Computed values

BEEF-vdW gives a neutral W-on-Mo antisite defect (W_Mo) in WMoCrC3 [P3m1] (24-atom host supercell, chemical potentials taken from the elemental phases) (remark: doubtful: it includes the strain energy of another functional's geometry) a formation energy of -0.01 eV. r2SCAN+rVV10 predicts that a neutral Se vacancy (next to 2 Nb and 1 Pd) in PdNb2S2Se4 [C2/m] (27-atom cell, from the pure elements) has a formation energy of 2.61 eV. MACE-MPA-0 (machine-learned potential) predicts that a neutral Al vacancy (site 2 of 4) in Rh2Ni5Al7 [P2/m] (28-atom cell, from the pure elements) has a formation energy of 2.42 eV. DFT-r2SCAN gives a neutral Sn-site vacancy (V_Sn) in AgCuNiSn [P2_1/m] (32-atom host supercell, chemical potentials taken from the elemental phases) (remark: doubtful) a formation energy of 0.95 eV. AM05 gives a neutral Fe-on-Ga antisite in Fe6Ga2B [P31m] (27-atom cell, from the pure elements) (remark: doubtful: it includes the strain energy of another functional's geometry) a formation energy of 1.39 eV. DFT (LDA) predicts that a neutral Se vacancy (site 1 of 2) in LiAlSe2 [Pna21] (32-atom cell, from the pure elements) (remark: doubtful: it includes the strain energy of another functional's geometry) has a formation energy of 3.48 eV. TM predicts that a neutral native Rb interstitial (Rb_i) in RbScTe2 [P6_3/mmc] (32-atom host supercell, chemical potentials taken from the elemental phases) (remark: doubtful: it includes the strain energy of another functional's geometry) has a formation energy of 1.15 eV. DFT-r2SCAN predicts that a neutral Ag-on-Ir antisite defect (Ag_Ir) in MgIrAgIn [F-43m] (32-atom host supercell, chemical potentials taken from the elemental phases) (remark: doubtful) has a formation energy of 0.37 eV. DFT-r2SCAN predicts that a neutral Na-on-Cu antisite in NaCuS [P63/mmc] (24-atom cell, from the pure elements) has a formation energy of -0.11 eV. r2SCAN+SOC gives a neutral H interstitial in Ti2NbSi6 [C222] (36-atom cell, from the pure elements) (remark: doubtful: it includes the strain energy of another functional's geometry) a formation energy of 0.22 eV. r2SCAN+rVV10 predicts that a neutral Cu-on-Bi antisite defect (Cu_Bi) (8-fold site) in CuTi2Bi3 [P-4m2] (24-atom host supercell, chemical potentials taken from the elemental phases) (remark: doubtful: it includes the strain energy of another functional's geometry) has a formation energy of 1.60 eV. WC predicts that a neutral Rh-on-Sb antisite defect (Rh_Sb) in RhGaSb [F-43m] (24-atom host supercell, chemical potentials taken from the elemental phases) (remark: doubtful: it includes the strain energy of another functional's geometry) has a formation energy of 1.18 eV. r2SCAN+rVV10 gives a neutral native H interstitial (H_i) in KBaCoH6 [F-43m] (36-atom host supercell, chemical potentials taken from the elemental phases) a formation energy of 1.37 eV. PET-OMAD-S (machine-learned potential) gives a neutral S-site vacancy (v_S) (3-fold site) in V4PdS8 [I-4m2] (26-atom host supercell, chemical potentials taken from the elemental phases) (remark: doubtful: the cell, or its vacuum, may be too small for this result) a formation energy of 1.69 eV. DFT-HSE06 gives a neutral native Au interstitial (Au_i) in Au3In [Pm-3m] (Au-rich limit, 32-atom supercell) (remark: doubtful: it includes the strain energy of another functional's geometry) a formation energy of 2.01 eV. PET-MAD-S 1.6 (machine-learned potential) gives a neutral Cu vacancy (11-fold site) in TiCu2Al3 [Pm] (24-atom cell, from the pure elements) a formation energy of 1.30 eV. r2SCAN+rVV10 predicts that a neutral In-on-Ga antisite defect (In_Ga) in In2Ga2SnO8 [C2/m] (39-atom host supercell, chemical potentials taken from the elemental phases) has a formation energy of 0.77 eV. DFT-PBEsol predicts that a neutral In-site vacancy (V_In) in HInO2 [P2_13] (64-atom host supercell, chemical potentials taken from the elemental phases) (remark: doubtful: the cell isn't fully relaxed) has a formation energy of 8.37 eV. r2SCAN+D3(BJ) gives a neutral Bi interstitial in CaSn2Bi2 [Cmcm] (30-atom cell, from the pure elements) (remark: doubtful: it includes the strain energy of another functional's geometry) a formation energy of 0.42 eV. DFT-PBEsol gives a neutral native Li interstitial (Li_i) in elpasolite-type K2LiFeF6 (30-atom host supercell, chemical potentials taken from the elemental phases) a formation energy of -1.28 eV. DFT-r2SCAN predicts that a neutral P-on-As antisite (site 2 of 5) in Ga8P3As5 [Cm] (32-atom cell, from the pure elements) has a formation energy of -0.13 eV. DFT-HSE06 predicts that a neutral Ca-on-Zn antisite in Ca2Ni2Zn [Immm] (40-atom cell, from the pure elements) (remark: doubtful: it includes the strain energy of another functional's geometry) has a formation energy of 1.74 eV. DFT-HSE06 gives a neutral Ru-on-P antisite defect (Ru_P) (6-fold site) in ScRu6P4 [P-6m2] (33-atom host supercell, chemical potentials taken from the elemental phases) (remark: doubtful: it includes the strain energy of another functional's geometry) a formation energy of 3.96 eV. SevenNet-l3i5 (machine-learned potential) gives a neutral Hf-on-Ir antisite defect (Hf_Ir) in Hf3Ir2Au3 [P-62m] (24-atom host supercell, chemical potentials taken from the elemental phases) a formation energy of 2.30 eV.